Simulation summary

cubic O3Y2 [No. 206], substitutional vanadium on the yttrium site, substitutional on Wyckoff letter d (multiplicity 24), surrounded by 6 oxygen atoms averaging 2.28 Å away
functional: HSE
remark: a further charge may be stable; this method missed its lab check
q_min (lowest stable charge state): -1 e

an isolated pair of neutral Al and Ca atoms, lowest electronic state found, relative to the separate atoms
functional: scalar-relativistic LDA
remark: not checked against measurements
interaction energy at a separation of 1 Å: 77.00 eV
interaction energy at a separation of 1.1 Å: 51.59 eV
interaction energy at a separation of 1.2 Å: 34.27 eV
interaction energy at a separation of 1.3 Å: 23.06 eV
interaction energy at a separation of 1.4 Å: 15.83 eV
interaction energy at a separation of 1.5 Å: 11.10 eV

gadolinium-doped Hf0.5Zr0.5O2 in the polar Pca2_1 phase, Gd on 12.5% of cation sites with compensating V_O on 3.12% of O sites, (001) epitaxial film, +2% biaxial strain, alloy modeled by one Hf14Zr14Gd4O62 SQS
functional: DFT-LDA
remark: not checked against measurements
a: 5.310 Å
b-axis lattice parameter: 5.144 Å
cell length c: 5.020 Å

H-covered (000-1) surface of AlN, reaction Ga(CH3)3(g) + H* → Ga(CH3)2* + CH4(g) (exchange with a surface group; the molecule's C atom bonds to the surface group's H atom, and the rest of the molecule stays on the surface) at a surface N atom, H coverage of 3/4 monolayer, surface supercell of 1.00 nm²
functional: ωB97M-V//r2SCAN+rVV10
remark: not checked against measurements
activation barrier from the adsorbed state: 1.62 eV
TS energy vs. separated reactants: -0.15 eV
ΔE‡_rev (adsorbed products): 0.80 eV

clean Cu(111) surface, methoxo(methyl)bis(methylcyclopentadienyl)hafnium adsorbed on a full inhibitor layer of pyridine (bound by pyridine → C5H4N* + ½ H2; 4.7 per nm²), supercell area 1.48 nm², p_gas = 10 Pa
functional: transition-state theory on r2SCAN+rVV10
remark: not checked against measurements; with estimated vibrations
log10 θ_mol,eq (fractional, non-reactive) at 250 °C: -8.9

amorphous InGaZnO4 (cooled at 270 K/ps), O atom (bonded to 2 In and 1 Ga; 2.52 Å from the defect) at an O vacancy holding one H (charge +1; as H on metal; the missing O was bonded to 2 In and 2 Ga; nearest metals Ga at 1.8 Å, In at 2.1 Å, Ga at 2.3 Å, In at 2.5 Å and In at 3.6 Å)
functional: LAK on r2SCAN geometries
remark: such values missed their lab check; a learned potential made the glass
¹⁷O QCC (C_Q): 5.07 MHz

amorphous 4:2:3 indium-gallium-zinc oxide, Ga atom (bonded to 4 O; 3.86 Å from the defect) at an O vacancy (charge +2; the missing O was bonded to 3 In; nearest metals In at 2.3 Å, In at 2.4 Å, In at 2.7 Å, Ga at 3.0 Å and Zn at 3.1 Å)
functional: LAK on r2SCAN geometries
remark: such values missed their lab check; a learned potential made the glass; includes a lasting rearrangement of the glass
quadrupole interaction constant C_Q of the ⁷¹Ga nucleus: 31.7 MHz

gas-phase reaction Si(iBu)(NMe2)3 → SiH(NMe2)3 + Me2C=CH2
functional: PBE0-D3(BJ)
transition-state imaginary wavenumber (magnitude): 413 1/cm
C···H separation in the TS structure for the bond undergoing scission: 1.900 Å
Si···C separation in the TS structure for the bond undergoing scission: 2.206 Å
length of the incipient Si-H bond at the first-order saddle point: 1.575 Å

4H-CSi [No. 186], silicon on the carbon site (Si(C)), 4H polytype, charge +1, spin 1/2, on the quasi-cubic site of C, about C1 symmetry, nucleus: Si with 3 C at 1.85 to 1.88 Å and 1 Si at 2.20 Å, 2.2 Å from the atom with the most spin
functional: PBEsol on HSE06 geometries
∫(ρ↑ − ρ↓) dV over the atom's Voronoi cell: 0.064 electrons

La-doped tetragonal (P42/nmc) ZrO2 with La on 6.25% of cation sites and compensating vacancies on 1.56% of O sites, Zr30La2O63 SQS supercell, one configuration, matched to the polar phase's (111) plane at +3% biaxial strain, own lowest-energy orientation
functional: DFT-LDA
remark: not checked against measurements; the tetragonal cell is distorted, and is tetragonal only on average
mean high-frequency relative permittivity: 5.39

cyclo[CCHCHCHCHCHCHCH] adsorbed on Al-terminated θ-CuAl2(001)
functional: rev-vdW-DF2
q_ads (Bader): -2.13 e
work function change upon adsorption at one adsorbate per 1.46 nm²: 0.08 eV
upper end of the adsorbate's harmonic vibrational spectrum: 3046 1/cm

Al5W [No. 182], aluminum vacancy defect (v(Al)), 2b sublattice of Al
functional: LAK + defect scattering theory
remark: not checked against measurements; only the initial slope, as a whole at.% may add far less; may not be converged with the cell's size
direction-averaged residual resistivity per atomic percent in the dilute limit: 10.6 μΩ cm per at.%

gas-phase reaction SiHBr3 → SiHBr2 + Br
functional: CCSD(T)//PBE0-D3(BJ)
bond dissociation enthalpy (BDE) at 298 K: 377.4 kJ/mol

otherwise clean silicon (001)-(2×1) surface whose top atomic layer is germanium, reaction Ge2H5* → GeH2* + GeH3* (decomposition of an adsorbed fragment; the group's GeH3 moves to a surface Ge atom that is three or more bonds from its site, and its Ge atom bonds to a surface Ge atom that is bonded to its site) at the two atoms of one dimer (Ge-Ge2H5 and Ge-H), 2.36 nm² simulation cell
functional: transition-state theory on r2SCAN+rVV10
remark: this method missed its lab check on barriers; a lower path may exist; other bonds change too
log₁₀ of the first-order rate constant for barrier crossing at 400 °C, in s⁻¹: -2.8
log₁₀ of the first-order rate constant for barrier crossing at 600 °C, in s⁻¹: 1.1
log₁₀ of the first-order rate constant for barrier crossing at 800 °C, in s⁻¹: 3.5
log₁₀ of the first-order rate constant for barrier crossing at 1000 °C, in s⁻¹: 5.2

amorphous SiO2 with 4.1 OH per 100 Å² of surface, reaction O-H* + Hf(MeCp)2Me(OMe) → O-Hf(MeCp)2Me* + MeOH (Hf(MeCp)2Me(OMe) = methoxo(methyl)bis(methylcyclopentadienyl)hafnium) at a full inhibitor layer of trimethoxy(propyl)silane (bound by Si(nPr)(OMe)3 + H* → SiC5H13O2* + CH4O; 2.8 per nm²), 1.45 nm² periodic slab model
functional: HSE06-D3(BJ)//r2SCAN+rVV10
remark: not checked against measurements; from a constrained structure, not a true saddle; one patch of a glass that a learned potential made; the slab has a lower form
apparent activation energy relative to the separated reactants: 3.73 eV
E_a from the adsorbed state: 4.48 eV
shift of the transition-state energy by the inhibitor, inhibited less uninhibited surface, each at its best site: 4.67 eV

calcium–copper neutral-atom pair in isolation, state: lowest found, ratio: interaction energy / unscreened nuclear repulsion energy
functional: scalar-relativistic r2SCAN
remark: not checked against measurements
screening function φ(0.5 Å): 0.0647
screening function φ(0.6 Å): 0.0404
screening function φ(0.7 Å): 0.0260
screening function φ(0.8 Å): 0.0176
screening function φ(0.9 Å): 0.0123
screening function φ(1 Å): 0.00861

Pd at the Σ5 (210)[001] symmetric tilt grain boundary in bcc Mo, substituting on the most open Mo site, one solute atom per 0.89 nm²
functional: r²SCAN
remark: this method missed its lab check
E_seg vs. substitutional solute in bulk Mo (E_seg < 0: segregation favored): -1.07 eV

amorphous InGaO_x (In/Ga = 1/1), O atom (bonded to 1 In and 2 Ga; 3.74 Å from the defect) at interstitial H (charge -1; as H on metal; nearest metals Ga at 1.6 Å, In at 1.8 Å, Ga at 3.3 Å, In at 3.3 Å and In at 3.5 Å)
functional: HSE06 on r2SCAN geometries
remark: such values missed their lab check; a learned potential made the glass; usually not the lowest form at this charge; includes a lasting rearrangement of the glass
¹⁷O QCC (C_Q): 5.91 MHz

amorphous 2:2:1 indium-gallium-zinc oxide, H atom (of a hydroxyl; nearest O at 0.980 and 2.03 Å; its O has Ga at 1.93 Å (which has 4 O), Zn at 2.05 Å (4 O), In at 2.24 Å (6 O)) at interstitial H (charge +1; as a hydroxyl; nearest metals Ga at 2.4 Å, Zn at 2.6 Å, In at 2.7 Å, Ga at 2.8 Å and In at 2.9 Å)
functional: r²SCAN
remark: such values missed their lab check, which had only other elements; a learned potential made the glass
²H quadrupole coupling constant C_Q: 0.250 MHz
η (EFG): 0.02

H-passivated Si(001)-2×1, reaction GeCl2(g) + H* → GeHCl2* (insertion in a surface bond) at a surface Si atom, computational cell spanning 2.36 nm^2
functional: r2SCAN+rVV10
remark: not checked against measurements
E_a (from the adsorbed state): 1.14 eV
energy of the transition state with respect to the infinitely separated reactants: 0.54 eV
E_a (reverse): 1.55 eV
effective barrier (largest climb from any state to a later one along the reaction path): 1.14 eV

wurtzite AlN with Si replacing Al at the 180° domain wall on (21-30), kinked IDB*, kink spacing 2½ cells, migrating by kink motion, charge state +1, one defect per 123 Å² of wall
functional: r2SCAN+rVV10
remark: not checked against measurements; uncorrected for its images' field, which can attract the wall
defect-to-DW binding energy (positive means attraction): 0.097 eV
abs(E_domain 1 − E_domain 2) of the defect: 0.000 eV

elementary step *Zn(acac) → *Zn + *acac over Ir(111), acac: acetylacetonate
functional: r2SCAN+rVV10//rev-vdW-DF2
remark: this method puts whole depositions too far uphill
ΔE of reaction with adsorbates at infinite separation: 0.34 eV

tetragonal polymorph of ZrO2 (P42/nmc) with 3.12% of its cation sites taken by In and 3.12% by Ta, σ = 0, single SQS configuration, Zr30InTaO64
functional: r2SCAN+rVV10
density ρ: 6.261 g cm⁻³
effective phonon frequency of the polar modes: 174 1/cm

a free-standing (101) film of 6 cation layers cut from tetragonal (P42/nmc) HfO2, indexed on a 3.6 × 3.6 × 5.2 Å cell, bare, doped with 1 Al for Hf and 1 interstitial H per 45 Å² cell, dopants in the outermost cation layer
functional: LDA on r2SCAN+rVV10 geometries
remark: the same calculation in r2SCAN+rVV10 missed its lab check; includes the doped film's leaving its phase; the doped film is only metastable with the dopants in the middle
E_seg (referenced to the film center, negative if favorable): -1.764 eV per Al